LC-ωPBE-D3(BJ)/SMD//B3LYP-D4 with no outer waters and a literature proton hydration energy predicts that the dissociation of [NbOCl(OH)3(H2O)]⁻ into [NbOCl(OH)4]²⁻ and H⁺ in water (remark: the same calculation in ωB97M-V/SMD missed its lab check; the method's mean absolute error on like measurements is 4.1 log units) has a negative base-10 logarithm of the acid dissociation constant at 25 °C of 11.3.
rev-vdW-DF2//r2SCAN+rVV10 gives the reaction AsH2* + H* → AsH* + H2(g) (elimination from an adsorbed fragment; the group's H leaves with the other site's H) at a threefold atom at the trench's edge and the dimer atom that it bears (Ga-AsH2 and As-H) on β2 phase of the otherwise clean GaAs(001)-(2×4) surface (surface cell area 2.55 nm²) (remark: not checked against measurements; the path's product lies well above the lowest) a reaction energy with products at infinite separation of 1.56 eV, an energy of reaction to the adsorbed products (desorption not included) of 1.52 eV and a desorption energy of the gaseous product of 0.05 eV.
r²SCAN gives Pt2CdZn [P4/mmm] (remark: not checked against measurements) a Sharvin conductance per unit area through the (001) plane of 0.735 ×10¹⁵ S/m², a Sharvin conductance per unit area through the (100) plane of 0.643 ×10¹⁵ S/m², a Sharvin conductance per unit area through the (110) plane of 0.582 ×10¹⁵ S/m², a Sharvin conductance per unit area through the (101) plane of 0.629 ×10¹⁵ S/m², a Sharvin conductance per unit area through the (111) plane of 0.603 ×10¹⁵ S/m² and an orientation-averaged ballistic conductance per unit area of 0.646 ×10¹⁵ S/m².
r2SCAN+rVV10 predicts that an isolated slab with 4 metal-atom layers built from bulk antipolar Pbca HfO$_{2}$ in the (100) orientation (indices based on a 10.0 × 5.2 × 5.0 Å unit cell, bare surfaces) (remark: not checked against measurements; it may have no barrier to the lower form; only metastable) has an effective CN in cation plane 1, numbered from the surface inward and averaged over both faces of 5.4 and an effective CN in cation plane 2, numbered from the surface inward and averaged over both faces of 6.9.
r2SCAN+rVV10 gives the etch step *MoOF2 + *F → MoOF3(g) (the Mo is an adatom, and takes F from the terrace) on Mo(110) bearing 3.6 terrace F per nm² (surface unit cell of 1.12 nm²) (remark: not checked against measurements; a structure isn't fully relaxed; the open-shell product is less sure) a product desorption energy of 4.40 eV.
r2SCAN on r2SCAN+rVV10 geometries predicts that an N atom (bonded to H and 2 C, and to Si of the surface) of intact adsorbed HNEt2 on bare Si(100) slab with p(2×2) dimer buckling (surface concentration Γ = 0.85 nm⁻²) has a Bader atomic charge q(N) in the electronic ground state of -1.34 e, a final-state partial charge on N from Bader analysis, including the charge of the core hole of -1.30 e and an adsorbate Bader electron gain in the core-hole state (overstates charge transfer) of 0.22.
r2SCAN+rVV10 predicts that the 180° domain wall on (010) in polar orthorhombic (Pca21) ZrO$_{2}$ (tetragonal motif preserved, 0.5 u.c. polar-layer shift, strains ε$_{aa}$ = +1.5% and ε$_{bb}$ = 0% transverse to the polarization) has a mean Zr bond length inside a domain of 2.168 Å, a mean bond length d$_{av}$ of Zr in the domain-wall layer of 2.206 Å and an avg. Zr bond length, DW migration TS of 2.174 Å.
rev-vdW-DF2 gives H$_{2}$(ad) on a Ru(0001) slab preloaded with 1.9 acac ligands per nm² (1.59 nm² cell, acac: acetylacetonate) (remark: an adsorbed state may be short-lived) a total net Bader charge summed over the adsorbate atoms of -0.05 e, a change in work function due to adsorption of 0.04 eV and a highest harmonic vibrational frequency of the adsorbate of 2267 cm⁻¹.
r²SCAN predicts that an O atom (bonded to 2 Ga and 1 Zn; to 1 In, 1 Ga and 1 Zn without the defect; 3.95 Å from the defect) at an O vacancy holding one H (charge -1; as H on metal; the missing O was bonded to 1 In, 1 Ga and 2 Zn; nearest metals Zn at 1.8 Å, In at 2.0 Å, Ga at 2.2 Å, Zn at 2.3 Å and In at 3.4 Å) in amorphous InGaZnO4 (cooled at 270 K/ps) (remark: not checked against measurements; a learned potential made the glass; it may ionize in a larger cell; metals trap two of the electrons, and in HSE06 such forms are almost never as stable as charge +1; includes a lasting rearrangement of the glass; without the cell's charged background, about 0.2 eV higher per unit of positive charge; with the core hole its sign may differ) has an initial-state ΔBE(O 1s) vs. the O mean in the defect-free film of -0.12 eV and an initial-state contribution to the O 1s binding energy shift, referenced to the same atom with no defect present of 0.32 eV.
r2SCAN with semicore states gives a Ga atom (bonded to 4 O at 1.81 to 1.88 Å) in amorphous Ga-Zn-O with Ga:Zn = 5:1 (sample 2, generated by quenching, no defect introduced) (remark: such values missed their lab check; a learned potential made the glass) a ⁷¹Ga C_Q of -18.5 MHz.
ωB97X-D3(BJ) gives the pre-reaction complex of the gas-phase ligand exchange Pt(CH2CHCH2)2 + AlCl3 → Pt(CH2CHCH2)Cl + Al(CH2CHCH2)Cl2 (singlet spin state) an entropy with respect to the infinitely separated reactants (298 K, 1 bar) of -171.7 J/(mol K), an internuclear distance R(Pt–Al) of the additional bond between the two reactant fragments of 2.51 Å, a Mayer bond order of the additional Pt–Al bond between the two reactants of 0.57 and a sum of Hirshfeld charges on the atoms of the first reactant of 0.39 e.
r²SCAN gives vacancy-mediated Pd diffusion in orthorhombic NiSi [Pnma, No. 62] (Si-site species + V_Si pair, cell setting with b < a < c) a Bader charge of Pd in the lowest-energy configuration of -0.37 e, a m_Pd, lowest-energy state of 0.0 μB, a ΔV$_{rel}$ (ground state) of -5.6 Å³, a shortest Pd-Si distance in the lowest-energy state of 2.44 Å and a shortest Pd-Ni distance in the lowest-energy state of 2.52 Å.
DD-RSH-CAM predicts that a Zr substitutional on Cu (ZrCu) in cubic Cu$_{2}$O [Pn$\bar{3}$m, No. 224] (remark: this charge state isn't settled) has a distance between Zr and its nearest neighbor O in the +3 charge state of 1.99 Å, a Δr(Zr) from the lattice site, q = +3 of 1.28 Å, a distance between Zr and its nearest neighbor O in the +2 charge state of 1.98 Å and a Δr(Zr) from the lattice site, q = +2 of 1.13 Å.
PBE0-D3(BJ)//ωB97X-D3(BJ) predicts that gaseous ScCl2(OEt) (name: dichloro(ethoxo)scandium) (remark: not checked against measurements) has an ionisation energy (vertical) of 10.21 eV, a first adiabatic ionization energy of 9.65 eV, a vertical EA of 1.00 eV, an adiabatic electron affinity (EA_a) of 1.23 eV and a VDE of the anion of 1.49 eV.
PBEsol ΔSCF on r2SCAN+rVV10 geometries gives an O atom (in C3H9O3Si; bonded to 2 O) of the adsorbed product of the step O-SiMe3* + O3 → O-SiMe2(CH2-OOOH)* (earlier: SiMe3(NMe2) binds at O-H and loses NMe2 as HNMe2) on α-cristobalite SiO$_{2}$(101) surface with 4.9 single silanol groups per nm² (surface concentration Γ = 0.61 nm⁻²) (remark: not checked against measurements; the product may have lower forms; less sure, as electrons probably drifted into a level that the hole pulls down) a core-level O 1s binding-energy shift (relative to O bonded to 2 O in gaseous O3) of -6.75 eV.
r²SCAN gives W [Im-3m] (in compression along [111], other stresses relaxed) (remark: past the first instability in r2SCAN) a d(W–W) of the most stretched bond at a compressive strain of 30% of 2.984 Å.